SnSi5C6 (No. 1); PET-OMat-S (machine-learned potential); heat of formation: 0.4 eV per atom
SnPbSi (No. 164); AM05; heat of formation: 0.4 eV per atom
Ni2AuZn3 (P4/mmm); OFR2; heat of formation: -0.2 eV per atom
A15 V3Pd; PET-OMAD-S (machine-learned potential); heat of formation: -0.2 eV per atom
NbTe (P-6m2); RPA@r2SCAN; heat of formation: -0.3 eV per atom
Cs4SSe (No. 123); MS-B86bl; heat of formation: -1.1 eV per atom
BAlPSb (No. 160); PBEsol; heat of formation: -0.1 eV per atom
zinc metagermanate (ZnGeO3) (No. 2); MACE-MPA-0 (machine-learned potential); heat of formation: -1.6 eV per atom
PbZn4SeTe4 (R3m); PBEsol; heat of formation: -0.3 eV per atom
Na2YSbSe4 (P2/m); MACE-MPA-0+D3(BJ) (machine-learned potential); heat of formation: -1.2 eV per atom
Be2Zn2Te3S (No. 6); r2SCAN+SOC; heat of formation: -0.6 eV per atom
caesium hexafluorohafnate (Cs2HfF6) (No. 164); r2SCAN; heat of formation: -3.7 eV per atom
Pb4SeTe3 (P4/mmm); PBEsol; heat of formation: -0.4 eV per atom
ScPtNiSn (F-43m); PBEsol; heat of formation: -0.8 eV per atom
Pb5STe4 (No. 160); LDA; heat of formation: -0.2 eV per atom
Mg3STe2 (No. 44); PET-OMAD-S (machine-learned potential); heat of formation: -1.0 eV per atom
InGaS2 (No. 46); LDA; heat of formation: -0.6 eV per atom
Rb2ZrClI2Br3 (No. 42); r2SCAN+rVV10+SOC; heat of formation: -2.0 eV per atom
Zn2Sn2PAs3 (No. 5); MACE-MPA-0 (machine-learned potential); heat of formation: -0.2 eV per atom
Ti2Ru3Al (No. 123); optB88-vdW (remark: doubtful: it includes the strain energy of another functional's geometry); heat of formation: -0.8 eV per atom
InBiSbTe (No. 2); BLYP (remark: doubtful: it includes the strain energy of another functional's geometry); heat of formation: 0.0 eV per atom
Cu6SeS3 (R3); MACE-MPA-0 (machine-learned potential); heat of formation: -0.1 eV per atom
Ca4MgTe3S2 (No. 44); SevenNet-l3i5+D3(BJ) (machine-learned potential); heat of formation: -1.7 eV per atom
PbMgSSe (No. 12); PET-OMat-S (machine-learned potential); heat of formation: -0.9 eV per atom
Ba2Ca2As2O (No. 139); r2SCAN; heat of formation: -2.0 eV per atom
Ga5As4P (Imm2); PBEsol; heat of formation: -0.3 eV per atom
Sn5Pb2Si3 (No. 160); r2SCAN; heat of formation: 0.3 eV per atom
V6Ge2P (No. 189); PET-OMat-S (machine-learned potential); heat of formation: -0.5 eV per atom
La2Pd2PNO2 (No. 99); optPBE-vdW; heat of formation: -1.7 eV per atom
La2PdIrAl4 (No. 38); r2SCAN; heat of formation: -0.8 eV per atom
HfZr3Ir4As4 (No. 215); r2SCAN; heat of formation: -1.1 eV per atom
ZrNb3Ti4Ge4 (No. 38); PBEsol; heat of formation: -0.6 eV per atom